DFT results

RuPtP in F-43m by rMGGAC → density of states within about 0.2 eV of the Fermi energy 0.322 states/eV per atom, average Fermi velocity 8.898 10⁵ m/s
NbW2S4Te2 in Cm by r²SCAN+rVV10 → density of states within about 0.2 eV of the Fermi energy 0.348 states/eV per atom